Simulation summary

With r2SCAN+rVV10, we obtain for Nb2CO2 (P-3m1) an E_f of -1.84 eV per atom.

With r2SCAN+rVV10, we obtain for Ag2PbZnS4 (I-4) an atomic volume of 23.3 Å³/atom.

Calculations on CdZn2 (Fd-3m) with DFT (r2SCAN) yield a mass density of 8.13 g/cc, a decomposition energy ΔEd (compound minus competing phases) of 45 meV per atom and a DOS(EF) of 0.26 per eV per atom.

With isotropic Eliashberg theory in PBEsol, we obtain for CaRh6Sb4 (P-6m2) a Tc (isotropic Migdal–Eliashberg) of 0.0 K.

With r2SCAN+rVV10, we obtain for SrTlSb (Pnma) a net magnetic moment μ of 0.00 μB per atom.

Calculations on AgSbP2Se6 (R3) with G0W0 from r2SCAN (with r2SCAN's spin-orbit coupling added) yield a calculated G0W0+SOC direct band gap of 2.13 eV and a smallest vertical gap minus band gap by single-shot GW including spin-orbit effects of 0.13 eV.

Calculations on Hg3PCl3 (P-3m1) with the Wannier-Mott model (on r2SCAN's masses and permittivity) yield a Wannier-Mott exciton radius of 12.4 angstrom and an Eb (Wannier-Mott) of 0.109 eV.

Calculations on KMg2Cd2As3 (P-4m2) with DFT (r2SCAN) yield a calculated band gap of 0.98 eV.

Calculations on W2O3Br4 (C2/m) with hybrid DFT (HSE06) yield a calculated band gap of 0.00 eV.

Calculations on GaTeI (Pnma) with r2SCAN+D4 yield a mass density of 5.07 g/cc and a decomposition energy ΔEd (compound minus competing phases) of -37 meV per atom. Experiment gives GaTeI (phase not stated) a density of 4.75 g/cm³.

Calculations on B3AsSe6 (R-3) with hybrid DFT (HSE06) yield a calculated band gap of 3.29 eV.

Calculations on LaGeSi (I-4m2) with linear response in PBEsol yield a λep of 0.75.